Simulation summary

The reaction Ru(cymene)(chd) → Ru(cymene)* + chd (with further changes of bonds; Ru(cymene)(chd) = (1,3-cyclohexadiene)(p-cymene)ruthenium) on TiN(111), with a full layer of O in the places of the next N, and H on one O in three (0.93 nm² cell, gas at 10 Pa) was studied in transition-state theory on r2SCAN+rVV10 (remark: this method missed its lab check on sticking probabilities; crowded by its periodic images; other bonds change too; with estimated vibrations), where its Arrhenius activation energy at 250 °C, relative to the adsorbed state equals 1.96 eV, its log10 A (s⁻¹), reaction from the adsorbed state, 250 °C equals 14.0, its log10[k(250 °C)/s⁻¹] for the adsorbed precursor state reacting equals -4.9, its log10 kr (reverse reaction, kr in s⁻¹) at 250 °C equals 7.3 and its log10 γ (γ = reaction probability per collision) at 250 °C equals -11.4.
The reaction O-H* + ZnEt2 → O-ZnEt* + C2H6 (ZnEt2 = diethylzinc) at a full inhibitor layer of aniline (bound by aniline + OH* → C6H6N* + H2O; 4.2 per nm²) on amorphous HfO2 with 6.7 OH per nm² (1.19 nm² cell) was studied in rev-vdW-DF2//r2SCAN+rVV10 (remark: not checked against measurements; one patch of a glass that a learned potential made), where its transition-state energy relative to the separated reactants equals 0.92 eV, its energy barrier with respect to the adsorbed state equals 1.39 eV, its transition-state destabilization by the inhibitor (positive if raised), inhibited minus uninhibited surface at their respective best sites equals 1.10 eV, its adsorbed-product state energy with respect to the isolated reactants equals -0.87 eV and its ΔE_rxn (separated reactants → separated products) equals -1.04 eV.
Within transition-state theory on HSE06-D3(BJ)//r2SCAN+rVV10, the reaction Ru(PhEt)(Et-chd) → Ru(PhEt)* + Et-chd (with further changes of bonds; Ru(PhEt)(Et-chd) = (1-ethyl-1,4-cyclohexadiene)(ethylbenzene)ruthenium) on (101) face of α-cristobalite (SiO₂) bearing 4.9 silicon–hydrogen bonds per square nanometer (1.63 nm² supercell, gas pressure 10 Pa) (remark: r2SCAN+rVV10 missed its lab check on sticking probabilities; a lower path may exist; an upper limit; from a constrained structure, not a true saddle; other bonds change too; with estimated vibrations) is found to have a log10 of net reaction events per site per second at 150 °C, disregarding competing reactions of -9.2, a log10 of net reaction events per site per second at 250 °C, disregarding competing reactions of -7.6, a log10 of net reaction events per site per second at 350 °C, disregarding competing reactions of -6.4 and a log10 of net reaction events per site per second at 450 °C, disregarding competing reactions of -5.6.
The reaction [C3H7O]* + Hf(NMe2)4 → NMe2* + [C3H7O]Hf(NMe2)3 (Hf(NMe2)4 = tetrakis(dimethylamido)hafnium) at a full inhibitor layer of isopropanol (bound by iPrOH → C3H7O* + ½ H2; 3.4 per nm²), less one molecule per cell, on clean Cu(111) surface (simulation cell cross-section 1.48 nm²) was studied in r2SCAN+rVV10 (remark: not checked against measurements; from a constrained structure, not a true saddle; the products lie above the transition state; the top may be a constrained point on the way into the layer), where its transition-state energy relative to the separated reactants equals -0.12 eV.
The initial uptake of (cyclopentadienyl)trimethoxohafnium with no inhibitor on bare Cu(111) versus methylated amorphous SiO₂ (a model of SiOCH), with 2.8 Si-CH₃ and 1.4 OH per nm² (precursor supplied at 10 Pa) was studied in transition-state theory on rev-vdW-DF2//r2SCAN+rVV10 (no better than guessing on published processes) (remark: this method missed its lab check on sticking probabilities; first steps on ideal surfaces, not a film's selectivity; one patch of a glass that a learned potential made; the limits are for a further step that takes 1 s or no time; the slab may have a lower form; this approach missed its lab check on selectivity), where its lower estimate of log10 of the relative uptake rate, Cu(111) vs. SiOCH, at T = 350 °C equals -5.3.
Within optB88-vdW//r2SCAN+rVV10, the reaction Hf(NMe2)4 → Hf(NMe2)3* + NMe2* (Hf(NMe2)4 = tetrakis(dimethylamido)hafnium) at a full inhibitor layer of (dimethylamino)trimethylsilane (bound by SiMe3(NMe2) → SiC5H14N* + ½ H2; 2.2 per nm²) on clean Ru(10-10) surface (simulation cell cross-section 0.92 nm²) (remark: not checked against measurements; its electronic state is in doubt; r2SCAN+rVV10's magnetism here may be an artefact; the inhibitors move aside, over an unknown barrier) is found to have an adsorbed-product state energy with respect to the isolated reactants of 0.76 eV.
Within rev-vdW-DF2//r2SCAN+rVV10, the reaction Ru(EtCp)2 → Ru(EtCp)* + EtCp* (Ru(EtCp)2 = bis(ethylcyclopentadienyl)ruthenium) at a full inhibitor layer of butylphosphonic acid (bound by BuPO3H2 → PC4H10O3* + ½ H2; 5.4 per nm²), less one molecule per cell, on clean Co(0001) surface (simulation cell cross-section 1.47 nm²) (remark: not checked against measurements; a surface atom is drawn up, over an unknown barrier; from a constrained structure, not a true saddle) is found to have a transition-state energy relative to the separated reactants of 4.95 eV, an energy barrier with respect to the adsorbed state of 5.63 eV and a transition-state destabilization by the inhibitor (positive if raised), inhibited minus uninhibited surface at their respective best sites of 5.33 eV.
Within transition-state theory on r2SCAN+rVV10, bis(ethylcyclopentadienyl)ruthenium adsorbed on GaN(0001) with θ(OH) = 0.75 and θ(H₂O) = 0.25 per top-layer Ga atom (simulation cell cross-section 1.05 nm²) (remark: not checked against measurements; the polar slab has an unscreened field; the slab has a lower form) is found to have an activation energy of non-dissociative desorption at 250 °C (Arrhenius) of 0.72 eV, a log10 of the prefactor of molecular desorption in s⁻¹ at 250 °C of 17.6, a log10 of the rate constant for non-dissociative desorption in s⁻¹ at 150 °C of 9.0, a log10 of the rate constant for non-dissociative desorption in s⁻¹ at 250 °C of 10.6, a log10 of the rate constant for non-dissociative desorption in s⁻¹ at 350 °C of 11.7 and a log10 of the rate constant for non-dissociative desorption in s⁻¹ at 450 °C of 12.5.
Within transition-state theory on ωB97M-V//r2SCAN+rVV10, tricarbonyl(cycloheptatriene)molybdenum adsorbed on m-ZrO₂(-111) hydroxylated with 4.5 bridging OH nm⁻² (1.33 nm² supercell, gas pressure 10 Pa) (remark: not checked against measurements; a lower, reacted state exists; includes a rearrangement of the surface) is found to have a log10 θeq of the intact molecule at 250 °C, neglecting reactions of -4.3.
Within r2SCAN+rVV10, tetrakis(dimethylamido)hafnium adsorbed on a full inhibitor layer of 3-hexyne (bound by hexyne → C6H9* + ½ H2; 3.2 per nm²) on bare cubic TaN(100), distorted (1.54 nm² cell) (remark: its electronic state is in doubt; the ideal slab's distortion is peculiar to this cell) is found to have a shortest H(molecule)–H(inhibitor) distance of 2.20 angstrom, a precursor Hf height relative to the top of the undisturbed layer (highest heavy atom) of 2.7 angstrom and a total Bader charge of the adsorbed molecule of 0.01 e.
Within transition-state theory on optB88-vdW//r2SCAN+rVV10, the reaction Hf(NMe2)4 → Hf(NMe2)3* + NMe2* (Hf(NMe2)4 = tetrakis(dimethylamido)hafnium) at a full inhibitor layer of ethanol (bound by EtOH → C2H5O* + H*; 5.1 per nm²), less one molecule per cell, on bare C54-TiSi2(001) (1.57 nm² cell, gas at 10 Pa) (remark: not checked against measurements; a lower path may exist; from a constrained structure, not a true saddle; the slab has a lower form; with estimated vibrations) is found to have a log10[k(250 °C)/s⁻¹] for the adsorbed precursor state reacting of -5.5.
Within transition-state theory on HSE06-D3(BJ)//r2SCAN+rVV10, the reaction Ru(CO)3(dmbd·H)* + H2 → Ru(CO)2(dmbd·H)(H2)* + CO on amorphous WO3 with 4.1 OH per nm² (a model of tungsten's native oxide), carrying the product of O-H* + Ru(dmbd)(CO)3 → O-Ru(CO)3(dmbd·H)* (1.46 nm² supercell, gas pressure 10 Pa) (remark: not checked against measurements; one patch of a glass that a learned potential made; the ligand could probably leave far faster unaided; the saddle may be that of another motion; with estimated vibrations) is found to have an Arrhenius activation energy at 250 °C, relative to the adsorbed state of 1.37 eV, a log10[k(250 °C)/s⁻¹] for the adsorbed precursor state reacting of 1.3, a log10 kr (reverse reaction, kr in s⁻¹) at 250 °C of 8.5 and a log10 γ (γ = reaction probability per collision) at 250 °C of -11.3.
Within optB88-vdW//r2SCAN+rVV10, bis(ethylcyclopentadienyl)ruthenium adsorbed on a full inhibitor layer of butanethiol (bound by BuSH → C4H9S* + ½ H2; 7.0 per nm²) on clean Rh(111) surface (simulation cell cross-section 0.99 nm²) (remark: not checked against measurements; its electronic state is in doubt; r2SCAN+rVV10's magnetism here may be an artefact) is found to have a molecular E_ads, negative for exothermic adsorption of -0.83 eV.
Within transition-state theory on r2SCAN+rVV10, the reaction HfCl4 → HfCl4* (between the inhibitors) at a full inhibitor layer of 3-hexyne (bound by hexyne + H* → C6H11*; 2.8 per nm²) on OH-covered Cu₂O(100) (5.6 bridging OH per nm²), a model for native Cu oxide (1.43 nm² supercell, gas pressure 10 Pa) (remark: not checked against measurements; a lower path may exist; from a constrained structure, not a true saddle; the top may be a constrained point on the way into the layer; with estimated vibrations) is found to have a log10 of net reaction events per site per second at 150 °C, disregarding competing reactions of -4.7, a log10 of net reaction events per site per second at 250 °C, disregarding competing reactions of -1.3 and a log10 of net reaction events per site per second at 350 °C, disregarding competing reactions of -0.6.
The reaction Mo(PhEt)2 → C16H19Mo* + H* (by C-H scission; Mo(PhEt)2 = bis(ethylbenzene)molybdenum) at a full inhibitor layer of aniline (bound by aniline → C6H6N* + ½ H2; 2.7 per nm²) on clean W(110) surface (1.48 nm² supercell, gas pressure 10 Pa) was studied in transition-state theory on optB88-vdW//r2SCAN+rVV10 (remark: not checked against measurements; with estimated vibrations), where its Arrhenius activation energy at 250 °C, relative to the adsorbed state equals 1.04 eV, its log10[k(250 °C)/s⁻¹] for the adsorbed precursor state reacting equals 1.6 and its log10 kr (reverse reaction, kr in s⁻¹) at 250 °C equals 4.0.
Within transition-state theory on HSE06-D3(BJ)//r2SCAN+rVV10, the reaction O-H* + Ru(EtCp)2 → O-Ru(EtCp)* + EtCpH (Ru(EtCp)2 = bis(ethylcyclopentadienyl)ruthenium) at a full inhibitor layer of (dimethylamino)trimethylsilane (bound by SiMe3(NMe2) + H* → SiC3H9* + C2H7N; 2.8 per nm²), less one molecule per cell, on wurtzite ZnO(0001) surface hydroxylated with 5.6 OH/nm² at bridging sites (1.44 nm² supercell, gas pressure 10 Pa) (remark: not checked against measurements; an unconfirmed saddle; the polar slab has an unscreened field; the separated products may be too high; with estimated vibrations) is found to have a log10 of net reaction events per site per second at 150 °C, disregarding competing reactions of -20.5, a log10 of net reaction events per site per second at 250 °C, disregarding competing reactions of -16.9 and a log10 of net reaction events per site per second at 350 °C, disregarding competing reactions of -14.4.